Task: estimate the r2SCAN meta-GGA result for orthorhombic Y<sub>4</sub>InGaO (Cmcm, No. 63).
Answer: magnitude of the Ga quadrupole coupling constant 13.3 MHz, maximum gallium nuclear quadrupole resonance (NQR) frequency 6.83 MHz, principal EFG component V<sub>zz</sub> at the O site 3.41 ×10²¹ V/m², O-site field-gradient asymmetry parameter 0.01, magnitude of the O quadrupole coupling constant 2.11 MHz and maximum oxygen nuclear quadrupole resonance (NQR) frequency 0.634 MHz